formula & case & functional & remark & result \\
\hline
C-covered NiSi2(111) surface with Si termination (atomic C adlayer) & in-plane cell area 1.15 nm² & r2SCAN+rVV10//rev-vdW-DF2 & not checked against measurements & mean formation energy per adsorbate at 0.9 per nm², against CH4(g) and H2(g) 3.69 eV \\
N(CH3)2 adlayer/β-Mo2N(001) (Mo/N-terminated) & in-plane cell area 1.08 nm² & RPBE//rev-vdW-DF2 & not checked against measurements; at best metastable in rev-vdW-DF2; a forced packing, past saturation & coverage-dependent average formation energy per adsorbate, θ = 7.4 nm⁻², relative to CH4, NH3 and H2 in the gas phase 4.02 eV \\
CHC adlayer on the W(110) surface & in-plane cell area 1.14 nm² & rev-vdW-DF2 & - & mean formation energy per adsorbate at 0.9 per nm², against CH4(g) and H2(g) 0.70 eV; mean formation energy per adsorbate at 1.8 per nm², against CH4(g) and H2(g) 0.67 eV; mean formation energy per adsorbate at 2.6 per nm², against CH4(g) and H2(g) 0.65 eV; mean formation energy per adsorbate at 3.5 per nm², against CH4(g) and H2(g) 0.65 eV; mean formation energy per adsorbate at 4.4 per nm², against CH4(g) and H2(g) 0.81 eV; mean formation energy per adsorbate at 5.3 per nm², against CH4(g) and H2(g) 0.92 eV \\
I adlayer on the mixed Al/Ir-terminated IrAl(110) surface & in-plane cell area 1.02 nm² & RPBE//rev-vdW-DF2 & not checked against measurements & mean formation energy per adsorbate at 1.0 per nm², against I2(g) -1.33 eV; mean formation energy per adsorbate at 2.0 per nm², against I2(g) -1.40 eV; mean formation energy per adsorbate at 2.9 per nm², against I2(g) -1.38 eV; mean formation energy per adsorbate at 3.9 per nm², against I2(g) -1.41 eV; mean formation energy per adsorbate at 4.9 per nm², against I2(g) -1.22 eV; mean formation energy per adsorbate at 5.9 per nm², against I2(g) -1.11 eV \\
B adatom layer on the (0001) face of cobalt & in-plane cell area 0.85 nm² & rev-vdW-DF2 & not checked against measurements; lies above a mixture of thinner and denser layers in rev-vdW-DF2; may be far too high, as forms that rebuild the surface were set aside & mean formation energy per adsorbate at 12.9 per nm², against BH3(g) and H2(g) -1.10 eV \\
SiF adlayer on Si-terminated TiSi2 (C54) (111) & in-plane cell area 1.36 nm² & r2SCAN+rVV10//rev-vdW-DF2 & not checked against measurements; lies above a mixture of thinner and denser layers in rev-vdW-DF2 & coverage-dependent average formation energy per adsorbate, θ = 7.3 nm⁻², relative to HF, SiH4 and H2 in the gas phase -1.50 eV \\
adsorbed Pt atoms on the Si-terminated PtSi(011) facet (b < a < c setting) & in-plane cell area 1.58 nm² & optB88-vdW//rev-vdW-DF2 & not checked against measurements; lies above a mixture of thinner and denser layers in rev-vdW-DF2 & E_f per adsorbate at 2.5 nm⁻² (average, referenced to bulk Pt) 0.20 eV \\
adsorbed N atoms on the Si-terminated IrSi(011) facet (b < a < c setting) & in-plane cell area 1.57 nm² & optB88-vdW//rev-vdW-DF2 & not checked against measurements; the surface itself rearranges; lies above a mixture of thinner and denser layers in rev-vdW-DF2 & mean formation energy per adsorbate at 2.5 per nm², against N2(g) 0.73 eV; mean formation energy per adsorbate at 5.1 per nm², against N2(g) 0.63 eV \\
CH3C adsorbed on Ni-terminated δ-Ni2Si(100) (axes b < a < c) & in-plane cell area 1.05 nm² & RPBE//rev-vdW-DF2 & not checked against measurements; the surface itself rearranges; lies above a mixture of thinner and denser layers in rev-vdW-DF2 & mean formation energy per adsorbate at 5.7 per nm², against CH4(g) and H2(g) 3.19 eV \\
NH2 adlayer on the Ir(211) surface & in-plane cell area 1.09 nm² & r2SCAN+rVV10//rev-vdW-DF2 & - & mean formation energy per adsorbate at 12.8 per nm², against NH3(g) and H2(g) -0.26 eV \\
an adlayer of CN on Al/Sc-terminated Al3Sc(111) & 1.16 nm² cell & r2SCAN+rVV10//rev-vdW-DF2 & not checked against measurements; the surface itself rearranges; at best metastable in rev-vdW-DF2; may be far too high, as forms that rebuild the surface were set aside & coverage-dependent average formation energy per adsorbate, θ = 10.3 nm⁻², relative to CH4, NH3 and H2 in the gas phase 2.63 eV \\
an adlayer of CH3O on Si-terminated HfSi(210) (axes b < c < a) & 1.07 nm² cell & optB88-vdW//rev-vdW-DF2 & not checked against measurements; the surface itself rearranges; at best metastable in rev-vdW-DF2; may be far too high, as forms that rebuild the surface were set aside & coverage-dependent average formation energy per adsorbate, θ = 12.2 nm⁻², relative to CH4, H2O and H2 in the gas phase 0.36 eV \\
acac-covered Mo(111) & 1.55 nm² cell, acac: acetylacetonate & rev-vdW-DF2 & not checked against measurements; lies above a mixture of thinner and denser layers in rev-vdW-DF2 & coverage-dependent average formation energy per adsorbate, θ = 1.3 nm⁻², relative to CH4, H2O and H2 in the gas phase 2.26 eV \\
adlayer of Cp on Si-terminated TiSi(210) (axes b < c < a) & in-plane cell area 1.95 nm² & optB88-vdW//rev-vdW-DF2 & not checked against measurements; a forced packing, past saturation & mean formation energy per adsorbate at 4.6 per nm², against CH4(g) and H2(g) 5.59 eV \\
Al-terminated (110) facet of γ-phase TiAl with adsorbed Br atoms & in-plane cell area 1.37 nm² & RPBE//rev-vdW-DF2 & not checked against measurements; the surface itself rearranges; at best metastable in rev-vdW-DF2; may be far too high, as forms that rebuild the surface were set aside & mean formation energy per adsorbate at 9.5 per nm², against Br2(g) -1.36 eV \\
overlayer of CH3O on Al-terminated RuAl(100) & in-plane cell area 1.07 nm² & r2SCAN+rVV10//rev-vdW-DF2 & not checked against measurements; the surface itself rearranges; at best metastable in rev-vdW-DF2; a forced packing, past saturation & coverage-dependent average formation energy per adsorbate, θ = 13.0 nm⁻², relative to CH4, H2O and H2 in the gas phase 0.71 eV \\
an adlayer of NH2 on Ni/Si-terminated NiSi(010) (axes b < a < c) & 1.16 nm² cell & RPBE//rev-vdW-DF2 & not checked against measurements; the surface itself rearranges & mean formation energy per adsorbate at 12.1 per nm², against NH3(g) and H2(g) 0.13 eV \\
an adlayer of atomic I on Pt(111) & 1.29 nm² cell & optB88-vdW//rev-vdW-DF2 & - & mean formation energy per adsorbate at 5.4 per nm², against I2(g) -1.47 eV; mean formation energy per adsorbate at 6.2 per nm², against I2(g) -1.38 eV; mean formation energy per adsorbate at 7.0 per nm², against I2(g) -1.32 eV \\
an adlayer of iPr-amd on Al-terminated θ-CuAl2(001) & 1.83 nm² cell, iPr-amd: N,N'-diisopropylacetamidinate & rev-vdW-DF2 & not checked against measurements & coverage-dependent average formation energy per adsorbate, θ = 0.5 nm⁻², relative to CH4, NH3 and H2 in the gas phase 4.77 eV; coverage-dependent average formation energy per adsorbate, θ = 1.1 nm⁻², relative to CH4, NH3 and H2 in the gas phase 4.74 eV; coverage-dependent average formation energy per adsorbate, θ = 1.6 nm⁻², relative to CH4, NH3 and H2 in the gas phase 4.83 eV; coverage-dependent average formation energy per adsorbate, θ = 2.2 nm⁻², relative to CH4, NH3 and H2 in the gas phase 5.48 eV \\
SiH adlayer on the Rh(111) surface & in-plane cell area 1.01 nm² & r2SCAN+rVV10//rev-vdW-DF2 & the slab's lower magnetic state isn't used & mean formation energy per adsorbate at 1.0 per nm², against SiH4(g) and H2(g) -2.01 eV; mean formation energy per adsorbate at 4.0 per nm², against SiH4(g) and H2(g) -2.06 eV; mean formation energy per adsorbate at 6.0 per nm², against SiH4(g) and H2(g) -2.07 eV; mean formation energy per adsorbate at 7.9 per nm², against SiH4(g) and H2(g) -2.03 eV; mean formation energy per adsorbate at 9.9 per nm², against SiH4(g) and H2(g) -1.90 eV; mean formation energy per adsorbate at 12.9 per nm², against SiH4(g) and H2(g) -1.54 eV \\
C-covered Mo5Si3(110) surface with Si termination (atomic C adlayer) & in-plane cell area 1.01 nm² & RPBE//rev-vdW-DF2 & not checked against measurements; lies above a mixture of thinner and denser layers in rev-vdW-DF2 & mean formation energy per adsorbate at 4.0 per nm², against CH4(g) and H2(g) 2.66 eV \\
overlayer of CH3CH(CH3)O on Al-terminated Al3Ti(110) & in-plane cell area 1.4 nm² & r2SCAN+rVV10//rev-vdW-DF2 & not checked against measurements; the surface itself rearranges & coverage-dependent average formation energy per adsorbate, θ = 5.7 nm⁻², relative to CH4, H2O and H2 in the gas phase 1.24 eV \\
atomic Zr(ads) layer on ZrSi2(021) (Si-term., c < a < b) & in-plane cell area 0.92 nm² & optB88-vdW//rev-vdW-DF2 & not checked against measurements; the surface itself rearranges; at best metastable in rev-vdW-DF2; may be far too high, as forms that rebuild the surface were set aside & E_f per adsorbate at 13.1 nm⁻² (average, referenced to bulk Zr) 0.01 eV \\
CH3O adlayer on the Cu(111) surface & in-plane cell area 0.9 nm² & rev-vdW-DF2 & - & coverage-dependent average formation energy per adsorbate, θ = 8.9 nm⁻², relative to CH4, H2O and H2 in the gas phase 1.16 eV; coverage-dependent average formation energy per adsorbate, θ = 10.0 nm⁻², relative to CH4, H2O and H2 in the gas phase 1.30 eV \\
overlayer of OH on Si-terminated Mo3Si(110) & in-plane cell area 1.35 nm² & rev-vdW-DF2 & not checked against measurements & mean formation energy per adsorbate at 0.7 per nm², against H2O(g) and H2(g) -0.79 eV; mean formation energy per adsorbate at 8.9 per nm², against H2O(g) and H2(g) -0.89 eV \\
adlayer of Me-amd on Sc/Si-terminated ScSi(010) (axes c < a < b) & 1.6 nm² cell, Me-amd: N,N'-dimethylacetamidinate & RPBE//rev-vdW-DF2 & not checked against measurements; a forced packing, past saturation & coverage-dependent average formation energy per adsorbate, θ = 4.4 nm⁻², relative to CH4, NH3 and H2 in the gas phase 5.23 eV \\
an adlayer of CN on N-terminated ε-TaN(10-11) & 1.12 nm² cell & RPBE//rev-vdW-DF2 & not checked against measurements; lies above a mixture of thinner and denser layers in rev-vdW-DF2 & coverage-dependent average formation energy per adsorbate, θ = 8.9 nm⁻², relative to CH4, NH3 and H2 in the gas phase 2.81 eV \\
SiF adsorbed on Ru/Si-terminated CsCl-type RuSi(110) & in-plane cell area 0.97 nm² & r2SCAN+rVV10//rev-vdW-DF2 & not checked against measurements; the surface itself rearranges; at best metastable in rev-vdW-DF2 & coverage-dependent average formation energy per adsorbate, θ = 14.4 nm⁻², relative to HF, SiH4 and H2 in the gas phase -1.20 eV \\
adlayer of HfCp on Hf/N-terminated HfN(100) & in-plane cell area 1.03 nm² & r2SCAN+rVV10//rev-vdW-DF2 & not checked against measurements; may be too high, as it was run without spin & integral formation energy per adsorbate at 3.9 nm⁻², Hf(s)/CH4(g)/H2(g) references 4.49 eV \\
adlayer of dmpd on Ru(0001) & 1.02 nm² cell, dmpd: 2,4-dimethylpentadienyl & RPBE//rev-vdW-DF2 & not checked against measurements & mean formation energy per adsorbate at 1.0 per nm², against CH4(g) and H2(g) 6.97 eV; mean formation energy per adsorbate at 2.0 per nm², against CH4(g) and H2(g) 7.53 eV; mean formation energy per adsorbate at 2.9 per nm², against CH4(g) and H2(g) 8.58 eV; mean formation energy per adsorbate at 3.9 per nm², against CH4(g) and H2(g) 8.67 eV \\
O adlayer on the mixed Al/Ni-terminated NiAl(110) surface & in-plane cell area 0.94 nm² & optB88-vdW//rev-vdW-DF2 & not checked against measurements; lies above a mixture of thinner and denser layers in rev-vdW-DF2 & mean formation energy per adsorbate at 6.4 per nm², against O2(g) -3.64 eV \\
an adlayer of N(CH3)2 on Si/Ti-terminated Ti5Si3(0001) & 1.44 nm² cell & r2SCAN+rVV10//rev-vdW-DF2 & not checked against measurements; the surface itself rearranges; a forced packing, past saturation; run without spin, with rev-vdW-DF2's change with spin added & coverage-dependent average formation energy per adsorbate, θ = 6.9 nm⁻², relative to CH4, NH3 and H2 in the gas phase 2.16 eV \\